Computed values

Q: What does HSE06 give for diyttrium triselenide (C2/c, monoclinic)?
A: The energy of formation is -2.15 eV per atom.

Q: What does SOGGA give for the (100) surface of Ba2CuGe2O7 (P-421m) (8.5 Å film) (remark: doubtful: it includes the strain energy of another functional's geometry)?
A: The surface energy is 1.38 J/m².

Q: What does HSE12s give for the (110) surface of TaNi4Al5 (P4/mmm) (4.0 Å film) (remark: doubtful: it includes the strain energy of another functional's geometry)?
A: The surface energy is 1.91 J/m².

Task: estimate the r2SCAN result for Co4UB (P6/mmm, hexagonal) (remark: doubtful).
Answer: density of states within about 0.4 eV of the Fermi level 0.928 states/eV per atom, spin polarisation near the Fermi level -54.62 % and largest spin moment on one atom 2.224 μB

Task: estimate the r2SCAN result for Pt3Zn2Si (R-3m, rhombohedral).
Answer: elastic constant C44 29.29 GPa, Poisson's ratio (Hill average) 0.373, longitudinal speed of sound in a polycrystal 4.310 km/s, transverse speed of sound in a polycrystal 1.942 km/s and elastic Debye temperature 262.1 K

Q: What does r2SCAN+rVV10 give for an atomically thin sheet of MnTe2S6 (C2/m, monoclinic) (2 ML) (remark: doubtful: the gap is so narrow that the bands may be crossed or inverted)?
A: The theoretical band gap is 0.09 eV.

Q: What does HSE06 give for a (110) slab of Ru4VHf5 (P4/mmm, tetragonal) (t_film = 6.8 Å)?
A: The net moment is 0.33 μB per atom.

Q: What does r2SCAN give for Mg3TaPd4 (P4/mmm)?
A: The density of states within about 0.2 eV of the Fermi level is 0.375 states/eV per atom.

Task: estimate the MS0 result for a neutral Y-on-In antisite in Y2ScInO (P4/mmm) (30-atom cell).
Answer: density of states within about 0.4 eV of the Fermi level 0.741 states/eV per atom

Task: estimate the PBEsol result for a (110) slab of MoW2Ge2Si4 (I4mm, tetragonal) (t_film = 6.9 Å).
Answer: density of states within about 0.2 eV of the Fermi level 0.722 states/eV per atom

Q: What does LDA give for a neutral In vacancy (site 2 of 4) in In4N3P (P3m1) (32-atom cell)?
A: The density of states within about 0.4 eV of the Fermi level is 0.244 states/eV per atom.

Q: What does LDA give for the (100) surface of Pb4SnSSe4 (I4/m) (19.1 Å film)?
A: The ionization potential is 4.79 eV.

Q: What does r2SCAN+D3(BJ)+SOC give for a (0001) slab of Ni3Ti-type Pt3Zr (t_film = 16.2 Å)?
A: The density of states within about 0.2 eV of the Fermi level is 0.385 states/eV per atom.

Q: What does r2SCAN+D3(BJ) give for a neutral Ga interstitial in Pt3GaO8 (R-3m) (24-atom cell, from the pure elements)?
A: The defect formation energy is -2.91 eV.

Q: What does PBEsol+DMFT give for GaAl2Mn6B6 (C2/m, monoclinic)?
A: The largest lasting moment of a d shell in the paramagnet is 0.509 μB, the largest instantaneous moment of a d shell is 1.901 μB and the mass enhancement of the quasiparticles is 1.644.

Task: estimate the r2SCAN+SOC result for a (11-20) slab of BiSc2S (R-3m, rhombohedral) (t_film = 3.8 Å).
Answer: surface energy 0.75 J/m²

Task: estimate the HSE06 result for Ba2SrCa (F-43m).
Answer: theoretical band gap 0.00 eV

Task: estimate the r2SCAN+SOC result for Al replacing B (3-fold site) in Nb3B4 (C2/m, monoclinic) (1 out of 20) (remark: doubtful: it includes the strain energy of another functional's geometry).
Answer: substitution energy 3.33 eV

Task: estimate the PBEsol result for the neutral N interstitial in In8Mg4Ba (C2/m, monoclinic) (supercell size: 26 atoms).
Answer: density of states within about 0.4 eV of the Fermi level 0.388 states/eV per atom

Task: estimate the LDA result for As substituting for P in CoPSe (Pca21) (1 in 8) (remark: doubtful: it includes the strain energy of another functional's geometry).
Answer: substitution energy 0.45 eV

Task: estimate the r2SCAN+rVV10 result for S replacing O in Hf6O (C2/m, monoclinic) (1 out of 4).
Answer: density of states within about 0.4 eV of the Fermi level 0.575 states/eV per atom

Task: estimate the r2SCAN result for Ta replacing Zr in InZnRhZr (F-43m, cubic) (1 out of 8).
Answer: substitution energy 1.11 eV

Q: What does vdW-DF3-opt2 give for Ga2CuNi3Zr2 (P3m1, trigonal)?
A: The density of states within about 0.2 eV of the Fermi level is 0.541 states/eV per atom.

Task: estimate the HSE06 result for a neutral Ga-on-Al antisite (8-fold site) in Al2GaAu3 (P2_1/m, monoclinic) (supercell size: 24 atoms).
Answer: density of states within about 0.4 eV of the Fermi level 0.229 states/eV per atom